DFT results

r²SCAN predicts that monoclinic ordered Cs₃AuI₀.₅Br₁.₅ (C2) (remark: without LO-TO splitting) has a top zone-centre optical mode of 85 cm-1. r²SCAN gives orthorhombic O₄RhScZn (Imma) ((100) in-plane biaxial strain of +0.75%) an E_strain of 1.034 meV per atom and a half-trace of the in-plane stress tensor (compression negative) of 1.943 GPa. r²SCAN predicts that YP5 (P21/m) (+0.8% uniaxial strain along [010]) has a minimum optical phonon frequency ω_min at the Γ point (imaginary modes negative) of 103.6 cm-1. SevenNet-0 (machine-learned potential) predicts that tetragonal Ca₂Cu (I4/mmm) has a volume of 28.3 Å³ per atom. GGA-PBEsol gives tetragonal Ag₃BaGa (I4mm) a volume of 23.1 Å³ per atom. r²SCAN gives Sc3GaSi2 (Immm) a calculated energy gap of 0.00 eV. GGA-PBEsol predicts that tetragonal Li₂MgSe₄Sn (I-4) has an enthalpy of formation of -0.92 eV atom⁻¹. HISS gives AuIn3As2Te2 (P-4m2) (at 4 GPa) a calculated minimum direct energy gap of 0.493 eV. r²SCAN predicts that hexagonal CTa₂V (P6₃/mmc) (in the unit cell of Ta₂AlC) (remark: doubtful; without LO-TO splitting) has a top zone-centre optical mode of 646 cm-1. r²SCAN predicts that tetragonal BaFeP₂Rh (I-4m2) has a cell length a of 3.875 Å, a c of 12.59 Å, a mass density of 6.289 g/cm3 and a mean distance to the closest neighbouring atom of 2.489 Å. AM05 predicts that Hf3TiRh4Bi4 (P-43m) has a C44 of 51.84 GPa, a Hill-averaged Poisson ratio of 0.330, a vL (polycrystal) of 4.165 km/s, a shear sound speed (polycrystalline) of 2.101 km/s and a Debye temperature ΘD from the average sound velocity of 254.9 K. MS-PBEl gives orthorhombic Ca₂ScSe₃ (Immm) an enthalpy of formation of -1.86 eV atom⁻¹.